HSE06 run on NaIBr3 (space group P-1) finished: calculated largest eigenvalue gap in the neighborhood of the Fermi level = 2.592 eV, calculated energy gap between occupied and unoccupied states = 2.592 eV
TM run on CaO4Cl2, sheet finished: calculated largest eigenvalue gap in the neighborhood of the Fermi level = 2.149 eV, calculated energy gap between occupied and unoccupied states = 2.149 eV